NbVNi in Amm2 was studied in DFT-r2SCAN, where its energy of formation equals -0.18 eV per atom. Within r²SCAN+rVV10, monoclinic Rb₃TmY₂Se₆ in C2/m is found to have an energy of formation of -2.04 eV per atom. Within r²SCAN+rVV10, TlBiP2Se6 in P21/c is found to have an energy of formation of -0.31 eV per atom. Within DFT-r2SCAN, tetragonal Gd₂MgO₂Se₂ in P4₂/nmc is found to have an energy of formation of -2.78 eV per atom. rhombohedral Sr₃CaRh₈ in R3m was studied in DFT-r2SCAN, where its energy of formation equals -0.31 eV per atom. Ca2Ag5Zn2Al in P4/mbm was studied in DFT-r2SCAN, where its energy of formation equals -0.16 eV per atom. Within DFT-r2SCAN, orthorhombic Ba₂Zr₂O₅ in Imma is found to have an energy of formation of -3.23 eV per atom. Within DFT-r2SCAN, Yb4Ni2C5 in Pmm2 is found to have an energy of formation of -0.29 eV per atom.